Calculated properties

Crystal & Symmetry & Case & Functional & Remark & Result \\
\hline
orthorhombic Fe₅Al₆(001) slab & Immm & terminated by Fe over 2 Al & r²SCAN & - & moment within spheres of topmost atoms (Fe) 2.39 μB \\
GaSb & - & diffusion of interstitial potassium, q=+1 & HSE & - & migration barrier (in all three dimensions) 1.49 eV \\
monoclinic AcBi₃S₆ & P2₁/m & bismuth antisite on the sulfur site (Bi_S), crystallographic site 2e at (0.1, 0.25, 0.93), synthesis conditions most favoring the defect & r²SCAN+rVV10 with HSE06 band edges & further charges may be stable & formation energy with Fermi level in mid gap 1.43 eV \\
monoclinic KVP₂S₇(001) slab & C2 & terminated by half a layer of K over S, from the bulk band edges & HSE & - & ionization potential 5.64 eV \\